Calculated properties

r2SCAN predicts that SrPdGa3 (Cmcm) has a plasma energy of 4.1 eV, a root mean square Fermi speed of 0.69 ×10⁶ m/s, a coupling weighted logarithmic mean phonon energy of 13 meV, a coupling weighted root mean square phonon energy of 16 meV, a lambda times mean square phonon energy of 79 meV² and a phonon energy below which half of lambda lies of 14 meV.
r2SCAN with spin–orbit coupling gives zirconium platinum germanide (ZrPtGe) (Pnma, #62) (remark: The undoped crystal's own electrons and holes change the coefficient by 10 μV/K or more up to 10²⁰ per cm³ at 300 K, up to 10²¹ at 600 K and up to 10²¹ at 900 K, and the second set's often at heavier doping and lower temperature too. Those values, of which some even have their sign reversed, hang on the overlap, and on giving electrons and holes the same relaxation time. HSE06 gives these bands no gap) a undoped Seebeck coefficient (c, 300 K) of -66 μV/K, a undoped Seebeck coefficient (c, 600 K) of -48 μV/K and a undoped Seebeck coefficient (c, 900 K) of -48 μV/K.
r2SCAN gives CuLi6B4O10 (P-1, #2) (at a temperature of 300 K) a lattice thermal conductivity of 3.8 W/(m K), an isotopically pure lattice thermal conductivity of 3.9 W/(m K), a lattice thermal conductivity in 100 nm grains of 3.1 W/(m K), a lattice thermal diffusivity of 1.4 mm²/s, an isochoric heat capacity of 2.72 MJ/(m³ K) and a heat capacity weighted anharmonic linewidth percent of frequency of 3.3.
r2SCAN with spin–orbit coupling gives CaAl2Si2-type BaCd2As2 (P-3m1) (remark: The undoped crystal's own electrons and holes change the coefficient by 10 μV/K or more up to 10¹⁹ per cm³ at 900 K, and the second set's often at heavier doping and lower temperature too. Those values hang on the gap, and on giving electrons and holes the same relaxation time. r2SCAN usually makes a gap too narrow. HSE06 gives these bands a gap of 0.88 eV) a undoped carriers of each sign (600 K) of 3.2e+16 per cm³ and a undoped carriers of each sign (900 K) of 6.1e+17 per cm³.
r2SCAN with spin–orbit coupling gives electron carriers in magnesium zirconium oxide (MgZr4O9) (C2/m, #12) a highest power factor over relaxation time (300 K) of 3.4 ×10¹⁰ W/(m K² s), a highest power factor over relaxation time (600 K) of 5.7 ×10¹⁰ W/(m K² s) and a highest power factor over relaxation time (900 K) of 6.9 ×10¹⁰ W/(m K² s).
r2SCAN gives CdMgSi2As4 (I-4, #82) (at a temperature of 600 K) a lattice thermal conductivity within one 100 nm grain (a) of 2.5 W/(m K), a lattice thermal conductivity within one 100 nm grain (b) of 2.5 W/(m K) and a lattice thermal conductivity within one 100 nm grain (c) of 2.0 W/(m K).
r2SCAN predicts that Cu2La2O2TeS (P4mm, #99) has a mean phonon frequency (La) of 133 cm-1, a mean phonon frequency (Cu) of 87 cm-1, a mean phonon frequency (O) of 370 cm-1, a mean phonon frequency (Te) of 109 cm-1 and a mean phonon frequency (S) of 211 cm-1.
r2SCAN predicts that GeSiON2 (P21, #4) (remark: signs depend on the cell's orientation) has an ions' part of the Pockels coefficient (r22) of -0.07 pm/V, an ions' part of the Pockels coefficient (r32) of 0.38 pm/V, an ions' part of the Pockels coefficient (r61) of 0.04 pm/V, an ions' part of the Pockels coefficient (r12) of -0.11 pm/V, an ions' part of the Pockels coefficient (r43) of 0.15 pm/V and an ions' part of the Pockels coefficient (r52) of 0.36 pm/V.
r2SCAN+U gives praseodymium chromium oxide (PrCrO4) (I41/amd, #141) (remark: 4f levels left out) a calculated band gap of 0.47 eV.
r2SCAN gives Al2TeS2 (I41md, #109) a refractive indices for light polarised (across c) of 2.298 and a refractive indices for light polarised (along c) of 2.247.
HSE06 with spin–orbit coupling gives holes in the valence band of Ti2Y2O5Se2 (I4/mmm, #139) a highest power factor over relaxation time (with a coefficient of at least 100 microvolt per K, 600 K) of 7.8 ×10¹⁰ W/(m K² s).
r2SCAN predicts that LaTiAsO2 (Cmcm) (at 300 K) (remark: metallic, and in good metals electrons carry most of the heat; the lattice part leaves out scattering by electrons, so may be too high) has a lattice thermal conductivity of 7.2 W/(m K), an isotopically pure lattice thermal conductivity of 7.2 W/(m K), a lattice thermal conductivity in 100 nm grains of 5.0 W/(m K), a lattice thermal diffusivity of 3.2 mm²/s, an isochoric heat capacity of 2.26 MJ/(m³ K) and a heat capacity weighted anharmonic linewidth percent of frequency of 1.6.
r2SCAN gives magnesium cadmium oxide (Mg2CdO3) (Cc, #9) (at a temperature of 600 K) a median free path (heat carriers) of 53 nm, a median speed (heat carriers) of 3.0 km/s and a median lifetime (heat carriers) of 16 ps.
r2SCAN predicts that ZrSi2-type HfSi2 has a phonon energy below which half of the resistivity at 77 K lies of 16 meV.
r2SCAN and r2SCAN+rVV10 predicts that bismuth indium sulfide (BiIn3S4) (Cc, #9) has a highest polar longitudinal frequency of 315 cm-1.
r2SCAN predicts that sodium lithium barium hydride (NaLi2Ba3H9) (P-3m1, #164) has a rms displacement along one axis at 0 K (Na) of 0.061 Å, a rms displacement along one axis at 0 K (Li) of 0.087 Å, a rms displacement along one axis at 0 K (Ba) of 0.040 Å and a rms displacement along one axis at 0 K (H) of 0.156 Å.